Simulation summary

DFT-HSE06 run on cubic Al2Pd [Fm-3m], +2.4% biaxial strain in the (001) plane (remark: without LO-TO splitting) finished: highest phonon wavenumber at q = 0 (without LO–TO splitting) = 300 cm⁻¹
DFT-r2SCAN run on orthorhombic Mg3SSe2 [Immm], -2% biaxial strain in the (001) plane (remark: without LO-TO splitting) finished: highest phonon wavenumber at q = 0 (without LO–TO splitting) = 275 cm⁻¹
DFT-r2SCAN run on rhombohedral CGeSi8 [R3m], at 4 GPa (remark: without LO-TO splitting) finished: highest phonon wavenumber at q = 0 (without LO–TO splitting) = 754 cm⁻¹
MACE-MPA-0 (machine-learned potential) run on tetragonal SbSrTi [I4/mmm], +1% biaxial strain in the (110) plane (remark: without LO-TO splitting) finished: highest phonon wavenumber at q = 0 (without LO–TO splitting) = 164 cm⁻¹
MACE-MPA-0 (machine-learned potential) run on tetragonal CuFeGa2Ir2Ti2 [P-4m2] (remark: without LO-TO splitting) finished: highest phonon wavenumber at q = 0 (without LO–TO splitting) = 262 cm⁻¹
DFT-HSE06 run on tetragonal CaCu2Hf [P4/mmm] (remark: without LO-TO splitting) finished: highest phonon wavenumber at q = 0 (without LO–TO splitting) = 195 cm⁻¹
DFT-HSE06 run on tetragonal NiSiY [P4/nmm] (remark: without LO-TO splitting) finished: highest phonon wavenumber at q = 0 (without LO–TO splitting) = 317 cm⁻¹
PET-MAD-S 1.6 (machine-learned potential) run on cubic AgBr6Fr2Lu [Fm-3m] (remark: without LO-TO splitting) finished: highest phonon wavenumber at q = 0 (without LO–TO splitting) = 176 cm⁻¹
DFT (LDA) run on SrMgGa2 [Fm-3m] (remark: without LO-TO splitting) finished: highest phonon wavenumber at q = 0 (without LO–TO splitting) = 177 cm⁻¹
DFT-PBEsol run on orthorhombic N2OTi2 [Cmc21] (remark: without LO-TO splitting) finished: highest phonon wavenumber at q = 0 (without LO–TO splitting) = 870 cm⁻¹
DFT-PBEsol run on Ga2SnTe4 [C2/m], on the lattice of Ga2GeTe4 (remark: without LO-TO splitting) finished: highest phonon wavenumber at q = 0 (without LO–TO splitting) = 196 cm⁻¹
SevenNet-0+D3(BJ) (machine-learned potential) run on InGaS2Se [Cmc21] (remark: without LO-TO splitting) finished: highest phonon wavenumber at q = 0 (without LO–TO splitting) = 343 cm⁻¹